Calculated properties

Q: What does GGA-PBE give for Na₄BrF₃ [Pm-3m]?
A: The hole eff. mass (directional harmonic avg.) is 1.820 m₀, the G_H is 19.05 GPa, the Young's modulus (Voigt–Reuss–Hill average) is 47.39 GPa, the ν_H is 0.244, the longitudinal wave velocity of the polycrystalline aggregate is 4.576 km/s and the transverse sound velocity v_t of the polycrystalline aggregate is 2.663 km/s.

Task: estimate the GGA-PBE result for LaYScAlO6 [R3] (remark: doubtful).
Answer: hole eff. mass (directional harmonic avg.) 1.064 m₀

Task: estimate the PBE+D3(BJ) result for magnesium zinc bromide (MgZnBr₄) [P2/m] (remark: doubtful).
Answer: hole eff. mass (directional harmonic avg.) 1.135 m₀

Task: estimate the DFT-LDA result for Ge₃Si₃P₄As₂ [Cm].
Answer: hole eff. mass (directional harmonic avg.) 0.303 m₀

Q: What does GGA-PBEsol give for Na₆Mn₂C₂AsPO₁₄ [Pm] (remark: doubtful)?
A: The hole eff. mass (directional harmonic avg.) is 3.131 m₀.

Task: estimate the GGA-PBEsol result for SnZr3O4F6 [Fm-3m].
Answer: hole eff. mass (directional harmonic avg.) 0.817 m₀

Q: What does PBEsol+D3(BJ) give for indium aluminum gallium nitride (In₂Al₃GaN₆) [Cm] (remark: doubtful)?
A: The hole eff. mass (directional harmonic avg.) is 0.526 m₀.

Q: What does r²SCAN+D3(BJ) give for Sb₂SSeTe [Pm] (remark: doubtful: the gap is so narrow that the bands may be inverted)?
A: The hole eff. mass (directional harmonic avg.) is 0.134 m₀.

Task: estimate the PBE+D3(BJ) result for a 2D form of aluminum chloride (AlCl₃) [C2/m] (1 layer thick) (remark: doubtful).
Answer: hole eff. mass (directional harmonic avg.) 1.973 m₀

Q: What does r²SCAN+D3(BJ)-ATM give for Al2In2GaP5 [Pm]?
A: The hole eff. mass (directional harmonic avg.) is 0.268 m₀.

Q: What does r2SCAN meta-GGA give for magnesium mercury zinc telluride (MgHgZnTe₃) [P3m1]?
A: The hole eff. mass (directional harmonic avg.) is 0.192 m₀, the G_H is 15.88 GPa, the Young's modulus (Voigt–Reuss–Hill average) is 42.27 GPa, the C11 is 66.77 GPa and the C12 is 30.97 GPa.

Q: What does DFT-LDA give for a 2D form of beta-PbO [Pbcm] (2 layers thick)?
A: The hole eff. mass (directional harmonic avg.) is 1.805 m₀.

Q: What does GGA-PBEsol give for Li₂SeO₄ [Cmcm]?
A: The hole eff. mass (directional harmonic avg.) is 2.306 m₀.

Task: estimate the rVV10 result for a 2D form of PbAs₂Se₂Te₂ [R-3m] (2 layers thick).
Answer: hole eff. mass (directional harmonic avg.) 0.390 m₀

Task: estimate the GGA-PBE result for indium gallium aluminum phosphide (In₅GaAl₂P₈) [Fmm2].
Answer: hole eff. mass (directional harmonic avg.) 0.199 m₀ and E_mix (ref. In₃AlP₄ and Ga₃AlP₄, both I-42m) 9.637 meV per atom

Q: What does GGA-PBE give for La3Y3Nb2O14 [Pm]?
A: The hole eff. mass (directional harmonic avg.) is 1.955 m₀.

Task: estimate the GGA-PBEsol result for Be4TeSe3 [P-43m].
Answer: hole eff. mass (directional harmonic avg.) 0.325 m₀, largest normal-mode wavenumber at the simulation cell's Brillouin-zone center 615.1 cm⁻¹ and E_mix (ref. BeTe and BeSe, both F-43m) 30.34 meV per atom

Task: estimate the GGA-PBE result for cadmium tin oxide (CdSnO₃) [C2/m] (remark: doubtful).
Answer: hole eff. mass (directional harmonic avg.) 1.395 m₀

Task: estimate the r²SCAN+D3(BJ) result for a 2D form of Hf₂SSe₃ [Pm] (1 layer thick).
Answer: hole eff. mass (directional harmonic avg.) 0.208 m₀

Q: What does GGA-PBEsol give for Sn3GeSi4C8 [R3m]?
A: The hole eff. mass (directional harmonic avg.) is 0.451 m₀ and the E_mix (ref. SnSiC₂ and GeSiC₂, both R3m) is 13.84 meV per atom.

Task: estimate the GGA-PBE result for In₄Ga₆ScAlN₁₂ [Cm] (remark: doubtful).
Answer: hole eff. mass (directional harmonic avg.) 0.324 m₀

Q: What does GGA-PBEsol give for cadmium mercury zinc sulfide (CdHgZn₂S₄) [Cm]?
A: The hole eff. mass (directional harmonic avg.) is 0.305 m₀, the G_H is 22.60 GPa, the Young's modulus (Voigt–Reuss–Hill average) is 60.97 GPa, the ν_H is 0.349 and the longitudinal wave velocity of the polycrystalline aggregate is 4.248 km/s.

Q: What does GGA-PBEsol give for yttrium aluminum indium nitride (YAl₂InN₄) [Pmmm]?
A: The hole eff. mass (directional harmonic avg.) is 0.566 m₀ and the largest normal-mode wavenumber at the simulation cell's Brillouin-zone center is 698.7 cm⁻¹.

Task: estimate the GGA-PBE result for K2AgBi [Cmcm].
Answer: hole eff. mass (directional harmonic avg.) 1.260 m₀, G_H 8.07 GPa, Young's modulus (Voigt–Reuss–Hill average) 20.67 GPa, ν_H 0.280, longitudinal wave velocity of the polycrystalline aggregate 2.443 km/s and transverse sound velocity v_t of the polycrystalline aggregate 1.351 km/s

Q: What does DFT-LDA give for ZnSnO3 [C2/m] (remark: doubtful)?
A: The hole eff. mass (directional harmonic avg.) is 2.748 m₀.

Q: What does PBE+D3(BJ) give for γ-GaSe?
A: The hole eff. mass (directional harmonic avg.) is 0.205 m₀.
When GaSe (phase not stated) is measured, the hole mass is 0.5 m_e (density-of-states, approximate value, p-type, Hall constant).

Q: What does SCAN give for SnGe₂Si₅ [Cm]?
A: The hole eff. mass (directional harmonic avg.) is 0.166 m₀.

Q: What does r2SCAN meta-GGA give for yttrium scandium indium nitride (YScInN₃) [Amm2]?
A: The hole eff. mass (directional harmonic avg.) is 0.667 m₀ and the E_mix (ref. YSc₂N₃ and YIn₂N₃, both Cmcm) is 21.24 meV per atom.

Task: estimate the PBE+D3(BJ) result for titanium chloride (TiCl₄) [P2/c] (remark: doubtful).
Answer: hole eff. mass (directional harmonic avg.) 1.298 m₀

Task: estimate the DFT-LDA result for Mg₂Cd₂ZnHgTe₆ [C2].
Answer: hole eff. mass (directional harmonic avg.) 0.195 m₀, G_H 15.23 GPa, Young's modulus (Voigt–Reuss–Hill average) 41.04 GPa, largest normal-mode wavenumber at the simulation cell's Brillouin-zone center 272.0 cm⁻¹, E_mix (ref. MgCdHgTe₃ and MgCdZnTe₃, both Imm2) -1.970 meV per atom and ν_H 0.347

Q: What does r²SCAN+rVV10 give for zirconium rhodium bismuth antimonide (Zr₂Rh₂BiSb) [R3m]?
A: The hole eff. mass (directional harmonic avg.) is 0.371 m₀.

Q: What does r²SCAN+D3(BJ) give for yttrium chloride (YCl₃) [C2/m]?
A: The hole eff. mass (directional harmonic avg.) is 1.489 m₀.